Compound & Space group & Case & Theory & Remark & Net spin moment of the cell [μB] & Largest spin moment on one atom [μB] \\
\hline
Al2 As1 P1 & P3m1 & neutral arsenic vacancy defect (site 2 of 2), 32-atom cell & r2SCAN & doubtful: the moment doesn't fit the electron count, so bands are partly filled on this k-mesh & 0.888 & 0.061 \\